DFT results

In the lab, In2S3 (β, I41/amd) shows a density of 4.61 g/cm³.
Q: What does HSE give for In2S3 in C2/m?
A: The calculated density is 4.657 g cm⁻³, the mean NN distance is 2.566 Å, the unit-cell parameter a is 6.573 Å, the unit-cell parameter b is 11.39 Å, the c-axis lattice parameter is 6.600 Å and the β (conventional cell) is 109.8 deg.

Q: What does r²SCAN give for Ba4FeCoO6 in C2/m?
A: The calculated density is 6.164 g cm⁻³, the mean NN distance is 2.192 Å, the unit-cell parameter a is 5.594 Å, the unit-cell parameter b is 13.10 Å, the c-axis lattice parameter is 5.593 Å and the β (conventional cell) is 92.58 deg.

Task: estimate the r²SCAN result for SrN2 in C2/c.
Answer: calculated density 4.194 g cm⁻³, mean NN distance 1.643 Å, unit-cell parameter a 6.660 Å, unit-cell parameter b 4.141 Å, c-axis lattice parameter 6.850 Å and β (conventional cell) 104.2 deg

Q: What does r²SCAN give for Ga2SbP in P-4m2?
A: The calculated density is 4.993 g cm⁻³, the mean NN distance is 2.467 Å, the avg. distance from P to its 4 NNs is 2.424 Å and the avg. distance from Sb to its 4 NNs is 2.599 Å.

Task: estimate the r²SCAN result for beta-CsSiH3.
Answer: calculated density 2.562 g cm⁻³, mean NN distance 1.849 Å, unit-cell parameter a 5.146 Å, unit-cell parameter b 5.833 Å, c-axis lattice parameter 7.457 Å and β (conventional cell) 108.3 deg

Q: What does r²SCAN give for CuAgHgSiTe4 in I-4?
A: The calculated density is 6.362 g cm⁻³, the mean NN distance is 2.621 Å, the unit-cell parameter a is 6.277 Å, the c-axis lattice parameter is 12.06 Å, the avg. distance from Cu to its 4 NNs is 2.565 Å and the avg. distance from Ag to its 4 NNs is 2.761 Å.

Task: estimate the r²SCAN result for Li2CdGeBr6 in R3.
Answer: calculated density 4.296 g cm⁻³, mean NN distance 2.712 Å, unit-cell parameter a 6.904 Å, c-axis lattice parameter 19.06 Å and average of the 6 shortest interatomic distances from the Ge site 2.816 Å

Task: estimate the r2SCAN+rVV10 result for ScGe2GaSe5 in P3m1.
Answer: calculated density 5.152 g cm⁻³, mean NN distance 2.585 Å, unit-cell parameter a 3.765 Å, c-axis lattice parameter 17.19 Å and average of the 6 shortest interatomic distances from the Ga site 2.669 Å

Task: estimate the r²SCAN result for GaScIn2N4 in Cmmm.
Answer: calculated density 7.183 g cm⁻³, mean NN distance 2.206 Å, unit-cell parameter a 6.400 Å, unit-cell parameter b 8.966 Å, c-axis lattice parameter 3.226 Å and average of the 6 shortest interatomic distances from the Ga site 2.225 Å

In the lab, F2 (solid) shows a density of 1.9 g/cm³.
Q: What does HSE06+D3 give for F in R-3m?
A: The calculated density is 1.996 g cm⁻³.

Q: What does r2SCAN+rVV10 give for Sc3BiSe4Te2 in Cm?
A: The calculated density is 5.572 g cm⁻³, the mean NN distance is 2.746 Å, the unit-cell parameter a is 19.70 Å, the unit-cell parameter b is 3.980 Å, the c-axis lattice parameter is 6.995 Å and the β (conventional cell) is 96.28 deg.

Task: estimate the r²SCAN result for Cs2La2ZnCdSe6 in Amm2.
Answer: calculated density 4.868 g cm⁻³, mean NN distance 2.822 Å, unit-cell parameter a 11.58 Å, unit-cell parameter b 4.399 Å, c-axis lattice parameter 16.01 Å and mean first-shell distance ⟨R⟩ for the Se site 2.698 Å

Task: estimate the r2SCAN+rVV10 result for MnNiPdS6 in P312 (remark: not the ground state).
Answer: calculated density 4.276 g cm⁻³, mean NN distance 2.289 Å, unit-cell parameter a 5.887 Å, c-axis lattice parameter 5.336 Å and average of the 3 shortest interatomic distances from the S site 2.327 Å

Task: estimate the r²SCAN result for Cu4SnAs10 in R3m.
Answer: calculated density 5.586 g cm⁻³, mean NN distance 2.376 Å, unit-cell parameter a 7.797 Å, c-axis lattice parameter 19.01 Å and mean first-shell distance ⟨R⟩ for the As site 2.396 Å

Task: estimate the r²SCAN result for Yb6LuScO2 in Fm-3m.
Answer: calculated density 9.205 g cm⁻³, mean NN distance 2.643 Å, unit-cell parameter a 9.765 Å and average of the 2 shortest interatomic distances from the Yb site 2.441 Å

Q: What does r²SCAN give for Ba2Ag2IBr5 in Cm?
A: The calculated density is 4.755 g cm⁻³, the mean NN distance is 2.835 Å, the unit-cell parameter a is 14.70 Å, the unit-cell parameter b is 9.982 Å, the c-axis lattice parameter is 4.842 Å and the β (conventional cell) is 91.80 deg.